Simulation summary

We ran DFT (LDA) on the neutral Sn$_{\mathrm{Ge}}$ defect (site 1 of 7) in Sn$_4$Ge$_7$Si [P3m1] (supercell of 36 atoms) and found that its mean outward shift of the defect site's first shell of neighbours is 0.130 Å and its largest shift of a host atom is 0.145 Å. We ran DFT (PBE) on a neutral Be vacancy in KBBF (KBe2BO3F2) [R32] (36-atom cell) and found that its mean outward shift of the defect site's first shell of neighbours is 0.161 Å and its largest shift of a host atom is 0.400 Å. When a neutral Hg vacancy in MgHg2N2 [P-3m1] (35-atom cell) is calculated with DFT (r2SCAN), the mean outward shift of the defect site's first shell of neighbours is 0.182 Å and the largest shift of a host atom is 0.187 Å. When the neutral V$_{\mathrm{W}}$ defect (site 3 of 3) in W$_2$S$_3$Se [P-6m2] (supercell of 36 atoms) is calculated with PBE+D3(BJ), the mean outward shift of the defect site's first shell of neighbours is 0.037 Å and the largest shift of a host atom is 0.069 Å. When the neutral V$_{\mathrm{P}}$ defect in zinc-blende aluminum monophosphide (supercell of 54 atoms) is calculated with DFT (PBE), the mean outward shift of the defect site's first shell of neighbours is -0.146 Å and the largest shift of a host atom is 0.146 Å. When the neutral V$_{\mathrm{As}}$ defect in InGa$_2$P$_2$As [Cm] (supercell of 36 atoms) is calculated with DFT (r2SCAN), the mean outward shift of the defect site's first shell of neighbours is -0.158 Å and the largest shift of a host atom is 0.666 Å. We ran rev-vdW-DF2 on the neutral Sn$_{\mathrm{Bi}}$ defect in SnBiSbTe$_4$ [R3m] (supercell of 28 atoms) and found that its mean outward shift of the defect site's first shell of neighbours is -0.005 Å and its largest shift of a host atom is 0.119 Å. We ran DFT (PBEsol) on a neutral Si vacancy (site 4 of 5) in Ge7Si5 [Cm] (36-atom cell) and found that its mean outward shift of the defect site's first shell of neighbours is -0.547 Å and its largest shift of a host atom is 2.036 Å.